First-principles data

HfTa2C3 (space group P2/m, no. 10), Si_C (site 2 of 4), with 8.33% silicon; SCAN; density of states within about 0.4 eV of the Fermi level 0.284 states/eV per atom
CsCl-type cobalt monosilicide, Ni_Co, substitution level 1/16; r2SCAN (remark: doubtful: the average over energy may be far from the value at the Fermi level itself, and can even change the other way); density of states within about 0.4 eV of the Fermi level 0.325 states/eV per atom; spin polarisation near the Fermi level -34.19 %